DFT results

amorphous HfO2 with 6.7 OH/nm², reaction [C4H9S]* + ZrCl4 → Cl* + [C4H9S]ZrCl3 at a full inhibitor layer of butanethiol (bound by BuSH + OH* → C4H9S* + H2O; 3.3 per nm²), less one molecule per cell,, 1.19 nm² cell, gas at 10 Pa
functional: transition-state theory on r²SCAN+rVV10
remark: not checked against measurements; from a constrained structure, not a true saddle; one patch of a glass that a learned potential made; with estimated vibrations
log10 of the prefactor of the reaction from the adsorbed state in s⁻¹ (250 °C): 13.1
log10 of the rate constant of the reaction from the adsorbed state in s⁻¹ (250 °C): 7.9

clean W(110), reaction Hf(NMe2)4 → Hf(NMe2)3* + NMe2* (Hf(NMe2)4 = tetrakis(dimethylamido)hafnium) at a full inhibitor layer of phenol (bound by phenol → C6H5O* + ½ H2; 2.7 per nm²), 1.48 nm² cell, gas at 10 Pa
functional: transition-state theory on r²SCAN+rVV10
remark: not checked against measurements; with estimated vibrations
log10 of the prefactor of the reaction from the adsorbed state in s⁻¹ (250 °C): 8.2
log10 of the rate constant of the reaction from the adsorbed state in s⁻¹ (250 °C): -3.0

amorphous SiO2 with 4.1 F per nm², reaction F* + Hf(MeCp)2Me(OMe) → OMe* + Hf(MeCp)2MeF (Hf(MeCp)2Me(OMe) = methoxo(methyl)bis(methylcyclopentadienyl)hafnium), 1.45 nm² cell, gas at 10 Pa
functional: transition-state theory on r²SCAN+rVV10
remark: this method missed its lab check on sticking probabilities; a higher saddle may lie on the way; an unconfirmed saddle; from a constrained structure, not a true saddle; one patch of a glass that a learned potential made; the adsorbed molecule has a nearly broken bond; the slab has a lower form
log10 of the prefactor of the reaction from the adsorbed state in s⁻¹ (250 °C): 13.0
log10 of the rate constant of the reaction from the adsorbed state in s⁻¹ (250 °C): 6.5

clean TiN(100), reaction [C2H6N]* + Ru(cymene)(chd) → [C2H6N]Ru(cymene)* + chd (Ru(cymene)(chd) = (1,3-cyclohexadiene)(p-cymene)ruthenium) at a full inhibitor layer of bis(dimethylamino)dimethylsilane (bound by SiMe2(NMe2)2 → SiC4H12N* + C2H6N*; 1.1 per nm²), 1.78 nm² cell, gas at 10 Pa
functional: transition-state theory on r²SCAN+rVV10
remark: not checked against measurements; from a constrained structure, not a true saddle; with estimated vibrations
log10 of the prefactor of the reaction from the adsorbed state in s⁻¹ (250 °C): 12.6
log10 of the rate constant of the reaction from the adsorbed state in s⁻¹ (250 °C): -14.7

clean Co(0001), reaction MoCl5 → MoCl4* + Cl* at a full inhibitor layer of butanethiol (bound by BuSH → C4H9S* + ½ H2; 6.1 per nm²), 1.47 nm² cell, gas at 10 Pa
functional: transition-state theory on r²SCAN+rVV10
remark: not checked against measurements; a surface atom is drawn up, over an unknown barrier; from a constrained structure, not a true saddle; the adsorbed precursor is ionized, so this holds only at about one per cell; with estimated vibrations
log10 of the prefactor of the reaction from the adsorbed state in s⁻¹ (400 °C): 12.1
log10 of the rate constant of the reaction from the adsorbed state in s⁻¹ (400 °C): -7.2

clean Ru(0001), reaction [C6H12BO2]* + Ru(tmm)(CO)3 → [C6H12BO2]Ru(tmm)(CO)2* + CO (Ru(tmm)(CO)3 = tricarbonyl(trimethylenemethane)ruthenium) at a full inhibitor layer of pinacolborane (bound by HBpin → BC6H12O2* + ½ H2; 2.5 per nm²), 1.57 nm² cell, gas at 10 Pa
functional: transition-state theory on r²SCAN+rVV10
remark: not checked against measurements; a structure isn't fully relaxed; from a constrained structure, not a true saddle; with estimated vibrations
log10 of the prefactor of the reaction from the adsorbed state in s⁻¹ (250 °C): 12.5
log10 of the rate constant of the reaction from the adsorbed state in s⁻¹ (250 °C): -18.4

clean Cu(111), reaction [C8H17O3P]H* + Hf(NMe2)4 → [C8H17O3P]Hf(NMe2)3* + HNMe2 (Hf(NMe2)4 = tetrakis(dimethylamido)hafnium) at a full inhibitor layer of octylphosphonic acid (bound by OctPO3H2 → PC8H18O3* + ½ H2; 5.4 per nm²), 1.48 nm² cell, gas at 10 Pa
functional: transition-state theory on r²SCAN+rVV10
remark: not checked against measurements; from a constrained structure, not a true saddle; with estimated vibrations
log10 of the prefactor of the reaction from the adsorbed state in s⁻¹ (250 °C): 9.9
log10 of the rate constant of the reaction from the adsorbed state in s⁻¹ (250 °C): -79.1

bare cubic TaN(100), distorted, reaction [C4H9O3P]H* + MoCl5 → [C4H9O3P]MoCl4* + HCl at a full inhibitor layer of butylphosphonic acid (bound by BuPO3H2 → PC4H10O3* + ½ H2; 5.2 per nm²), less one molecule per cell,, 1.54 nm² cell, gas at 10 Pa
functional: transition-state theory on r²SCAN+rVV10
remark: not checked against measurements; a structure isn't fully relaxed; an upper limit; each molecule is taken to wait as the bound ion; from a constrained structure, not a true saddle; the adsorbed precursor is ionized, so this holds only at about one per cell; the ideal slab's distortion is peculiar to this cell; the reference layer relaxed to a lower form; the true top may be higher; with estimated vibrations
log10 of the prefactor of the reaction from the adsorbed state in s⁻¹ (400 °C): 10.4
log10 of the rate constant of the reaction from the adsorbed state in s⁻¹ (400 °C): -7.3